Simulation summary

According to LAK ΔSCF on r2SCAN geometries, a Ga atom (neighbours O at 1.85, 1.89, 1.95 and 2.03 Å; H at 1.74 Å; nearest metal Ga at 2.88 Å; 1.74 Å from the defect) at an O vacancy holding two H (charge 0; as two H on metals; the missing O was bonded to 2 In and 2 Ga; nearest metals Ga at 1.8 Å, In at 2.1 Å, Ga at 2.4 Å, In at 2.5 Å and In at 3.6 Å) in a-InGaZnO4 cooled at a rate of 270 × 10¹² K/s (remark: not checked against measurements; a learned potential made the glass) has a Ga 2p core-level binding energy shift relative to the Ga average in the defect-free film of 0.19 eV.